Computed values

Ge2SSe, sheet, +0.5% in-plane uniaxial strain perpendicular to the shortest lattice vector; DFT-LDA; ΔE vs. the undeformed cell: 0.038 meV per atom; uniaxial membrane stress (negative in compression): 0.110 N/m
CSi9 (I-4, No. 82), +4.5% [100]/[001] shear strain; PET-MAD-S 1.6 (machine-learned potential); ΔE vs. the undeformed cell: 9.709 meV per atom; shear stress τ: 3.886 GPa
Ti2NbMo3 (Cmmm), -1.2% biaxial strain in the (001) plane; MACE-MPA-0 (machine-learned potential); ΔE vs. the undeformed cell: 4.197 meV per atom; average in-plane stress (tensile positive): -3.474 GPa
SrTiO3 (strontium titanate) (Imma, No. 74), -2.4% biaxial strain parallel to (001); MACE-MPA-0 (machine-learned potential); ΔE vs. the undeformed cell: 15.46 meV per atom; average in-plane stress (tensile positive): -8.650 GPa
NaBiS2 (sodium bismuth sulfide) (I41/amd, No. 141), ε_biax = +2% in the (001) plane, all other strains zero; PET-MAD-S 1.6 (machine-learned potential); ΔE vs. the undeformed cell: 8.789 meV per atom; average in-plane stress (tensile positive): 2.840 GPa
Ta2WC3 (C2/m, No. 12), -1% biaxial strain parallel to (001); PET-OMAD-S (machine-learned potential); ΔE vs. the undeformed cell: 3.527 meV per atom; average in-plane stress (tensile positive): -5.279 GPa
Ti3Cu2Al2 (I4mm), -4.5% biaxial strain in the (001) plane, other dimensions held; EAM (force field); ΔE vs. the undeformed cell: 42.57 meV per atom; average in-plane stress (tensile positive): -10.87 GPa
In5AlP4As2 (P3m1), -3% biaxial strain in the (0001) plane; GFN1-xTB (tight binding); ΔE vs. the undeformed cell: 17.60 meV per atom; average in-plane stress (tensile positive): -3.716 GPa